Crystal & System & Method & Remark & Result \\
\hline
gas-phase reaction Rh(C2H4)2Cp → Rh(C2H4)2 + Cp & - & ωB97M-V//PBE0-D3(BJ) in PySCF & not checked against measurements; unsure, as CCSD(T) disagrees & reaction enthalpy at 298 K 327.9 kJ mol⁻¹ \\
amorphous Ga-Zn-O with Ga:Zn = 1:5 & O atom (bonded to 1 Ga and 3 Zn; 2.91 Å from the defect) at an O vacancy holding one H (charge +1; as H on metal; the missing O was bonded to 2 Ga and 1 Zn; nearest metals Ga at 1.7 Å, Zn at 1.8 Å, Ga at 3.0 Å, Zn at 3.5 Å and Zn at 3.5 Å) & LAK on r²SCAN geometries & such values missed their lab check; a learned potential made the glass; includes a lasting rearrangement of the glass & nuclear quadrupole coupling constant C_Q of ¹⁷O 1.95 MHz \\
amorphous Ga-Zn-O with Ga:Zn = 1:2 & Ga atom (bonded to 4 O at 1.82 to 1.91 Å), defect-free, melt-quenched sample 2 & HSE06 on r²SCAN geometries & such values missed their lab check; a learned potential made the glass & nuclear quadrupole coupling constant C_Q of ⁷¹Ga 23.6 MHz \\
reaction Ir(CH3C(O)CC(CH3)O)(acac)2* → Ir(acac)2* + CH3C(O)CC(CH3)O* on Ir(211) & acac: acetylacetonate & harmonic transition-state theory on RPBE//rev-vdW-DF2 & the barrier may be too low, as DFT didn't follow the whole path & log10 of the rate constant of the forward reaction in s⁻¹ at 200 °C 10.1; log10 of the rate constant of the forward reaction in s⁻¹ at 300 °C 10.6; log10 of the rate constant of the forward reaction in s⁻¹ at 400 °C 11.0; base-10 logarithm of the per-site reverse rate constant in s⁻¹ at 300 °C and unit coverages -13.4 \\
interstitial O in amorphous In2O3 & at a site where it rests at charge 0 as a peroxide ion, with O bonded to In at 2.22 Å, In at 2.28 Å, In at 2.34 Å, and O bonded to In at 2.15 Å, In at 2.51 Å & DD-PBE0 & a learned potential made the glass; not checked against measurements, and a related check on crystals missed; a single hole may be bound too weakly; one site in one model & (0/-1) level's depth below the conduction band minimum 0.43 eV; (-1/-2) level's depth below the conduction band minimum 0.93 eV; acceptor ionization energy (0/-1) 2.18 eV; (-1/-2) level relative to the valence band maximum 1.67 eV \\
(110) surface of NiF$_{2}$ & reaction Ni* + F* + HCl(g) → NiCl* + HF(g) at a top Ni atom (originally bonded to 5 F), lateral cell area of 1.20 nm² & RPBE//r²SCAN+rVV10 & not checked against measurements; a state may be metastable & reaction energy of the ligand's uptake 0.17 eV \\
N substituting for one Pt atom at a depth of 1.0 Å in Si-terminated PtSi(011) & indexed with b < a < c, N off-site after relaxation & rev-vdW-DF2 & - & height of N relative to the top atomic plane of the clean surface 0.76 Å; off-center displacement of N 1.90 Å; shortest N–Si distance 1.70 Å; net Bader charge of N -1.92 e; largest host-lattice atomic displacement u$_{max}$ 1.01 Å \\
O_i defect in amorphous In-Ga oxide, cation ratio In:Ga = 1:1 & at a site where it rests at charge 0 as a peroxide ion, with O bonded to Ga at 1.97 Å, In at 2.23 Å, In at 2.53 Å, and O bonded to Ga at 1.85 Å, In at 2.34 Å & DFT (r2SCAN) & a learned potential made the glass; not checked against measurements, and a related check on crystals missed; a single hole may be bound too weakly; one site in one model & correlation energy U -0.65 eV \\